{"formula": "rhombohedral Cr₈MnZn₃Se₁₆", "sg": "No. 160", "xc": "r2SCAN", "bulk over shear modulus": 2.20, "longitudinal sound speed [km/s]": 4.79, "transverse sound speed [km/s]": 2.55, "mean sound speed [km/s]": 2.85, "Debye temperature [K]": 307, "minimum lattice thermal conductivity [W/(m K)]": 0.72}
{"formula": "K2Cd2TeO6", "sg": "C2/m", "xc": "r2SCAN", "distance to the next valence band [eV]": 0.11}
{"formula": "triclinic AuNpP₂O₈", "sg": "No. 2", "xc": "r2SCAN", "nearest neighbours (P–O) [Å]": 1.50, "nearest neighbours (Au–O) [Å]": 2.00, "nearest neighbours (Np–O) [Å]": 2.13}
{"formula": "K2PbHfTe4", "sg": "P2/m", "xc": "r2SCAN+rVV10", "energy above hull [meV/atom]": 6, "cohesive energy [eV/atom]": 3.71, "density [g/cm³]": 5.86, "formation energy with spin-orbit coupling [eV/atom]": -0.969}
{"formula": "orthorhombic In₆TiSc₅", "sg": "No. 71", "xc": "r2SCAN", "electrons per atom (filled shells, Sc 3d)": 1.9, "band centre from the Fermi level (filled shells, Sc 3d) [eV]": -1.49, "electrons per atom (filled shells, Ti 3d)": 2.9, "band centre from the Fermi level (filled shells, Ti 3d) [eV]": -1.33, "electrons per atom (filled shells, In 5s)": 1.1, "band centre from the Fermi level (filled shells, In 5s) [eV]": -5.98}
{"formula": "rhombohedral Co₂LaRbCl₈", "sg": "No. 148", "xc": "r2SCAN+U+rVV10 shifted to the HSE06 gap", "refractive index at 589 nm (across c)": 1.76, "refractive index at 589 nm (along c)": 1.79}
{"formula": "tetragonal Co₂NbTi", "sg": "No. 123", "xc": "r2SCAN", "mean Bader basin volume (Ti) [Å³]": 9.9, "mean Bader basin volume (Nb) [Å³]": 14.8, "mean Bader basin volume (Co) [Å³]": 15.6}
{"formula": "tetragonal Al₂PtCoFe₂Ti₂", "sg": "No. 115", "xc": "r2SCAN", "mean Bader charge (Ti) [e]": 1.39, "mean Bader charge (Fe) [e]": -1.00, "mean Bader charge (Co) [e]": -1.63, "mean Bader charge (Pt) [e]": -2.60, "mean Bader charge (Al) [e]": 1.72}
{"formula": "triclinic TlRbS₄", "sg": "No. 1", "xc": "r2SCAN+rVV10", "hole mass (at 20° from [011]) [m_e]": 1.8, "hole mass (at 9° from [01−1]) [m_e]": 2.2, "hole mass (at 9° from a) [m_e]": 3.4}
{"formula": "tetragonal VFr₂Cl₆", "sg": "No. 139", "xc": "r2SCAN+U+rVV10", "mean Bader charge (Fr) [e]": 0.89, "mean Bader charge (V) [e]": 1.95, "mean Bader charge (Cl) [e]": -0.62}
{"formula": "orthorhombic PtErGe", "sg": "No. 62", "xc": "r2SCAN", "field gradient Vzz (Ge) [×10²¹ V/m²]": 6.87, "field gradient's asymmetry (Ge)": 0.15, "quadrupole coupling size (Ge) [MHz]": 32.6, "highest NQR line (Ge) [MHz]": 5.42}
{"formula": "tetragonal AlPt₅Ni₂Y₂", "sg": "No. 127", "xc": "r2SCAN", "electrons per atom (filled shells, Y 4d)": 2.1, "band centre from the Fermi level (filled shells, Y 4d) [eV]": -3.33, "electrons per atom (filled shells, Ni 3d)": 8.9, "band centre from the Fermi level (filled shells, Ni 3d) [eV]": -1.68, "electrons per atom (filled shells, Pt 5d)": 9.0, "band centre from the Fermi level (filled shells, Pt 5d) [eV]": -3.55}